DFT-PBE run on ordered Zr0.5Ti0.5Si2(010) surface (space group P2_1/m, no. 11), 5.4 Å film finished: surface energy = 1.65 J/m²
DFT-PBE run on CoTi(110) surface (space group Pm-3m, no. 221), 8.3 Å film (remark: doubtful: it includes the strain energy of another functional's geometry) finished: surface energy = 1.74 J/m²
DFT-PBE run on Sc2AlN3(001) surface (space group Immm, no. 71), 18.3 Å film (remark: doubtful: it includes the strain energy of another functional's geometry) finished: surface energy = 2.55 J/m²
PET-MAD-S 1.6 (machine-learned potential) run on ordered Sn0.5Si0.5O2(100) surface (space group P-42_1m, no. 113), 8.9 Å film finished: surface energy = 1.08 J/m²
DFT (r2SCAN) run on ScNbO4(001) surface (space group I4_1/a, no. 88), 5.3 Å film (remark: doubtful: it includes the strain energy of another functional's geometry) finished: surface energy = 0.86 J/m²
rigid-ion Morse (force field) run on wurtzite MgO(10-10) surface, 8.6 Å film finished: surface energy = 1.22 J/m²; vs experiment: MgO (phase not stated): surface energy 1.2 J/m² (single crystal, effective cleavage initiation energy, approximate mean, precracked and tested at 77 K, double-cantilever beam cleavage)
DFT-PBE run on 1T-RhTe2 (space group P-3m1), (10-10) surface, 10.2 Å film (remark: doubtful: it includes the strain energy of another functional's geometry) finished: surface energy = 0.66 J/m²
PET-OMAD-S (machine-learned potential) run on face-centered cubic Au(111) surface, 7.0 Å film finished: surface energy = 0.98 J/m²; vs experiment: Au (Fm-3m): mean surface energy 1.41 J/m² (at melting point, in vacuum, zero creep)
RPBE+D3 run on GaSb(100) surface (space group I-4m2, no. 119), 16.6 Å film (remark: doubtful: it includes the strain energy of another functional's geometry) finished: surface energy = 0.59 J/m²
DFT-PBE run on orthorhombic MgSiN2(100) surface, 8.0 Å film finished: surface energy = 1.84 J/m²
DFT (LDA) run on CoPtAl2(110) surface (space group P4/mmm, no. 123), 8.5 Å film (remark: doubtful: it includes the strain energy of another functional's geometry) finished: surface energy = 1.88 J/m²
DFT-PBEsol run on TaNbAsP (space group Imm2), (100) surface, 5.0 Å film finished: surface energy = 2.69 J/m²
MACE-MPA-0 (machine-learned potential) run on Li4Ag2InBi (space group R3m), (11-20) surface, 11.6 Å film finished: surface energy = 0.53 J/m²
LDA (VWN) run on Al2Cu(100) surface (space group C2/m, no. 12), 20.1 Å film (remark: doubtful: it includes the strain energy of another functional's geometry) finished: surface energy = 1.11 J/m²
DFT-PBEsol run on MoGeSi(110) surface (space group I4mm, no. 107), 11.6 Å film (remark: doubtful: it includes the strain energy of another functional's geometry) finished: surface energy = 2.18 J/m²
r2SCAN+D3(BJ) run on LaSbO4(001) surface (space group Pbcn, no. 60), 7.7 Å film finished: surface energy = 1.42 J/m²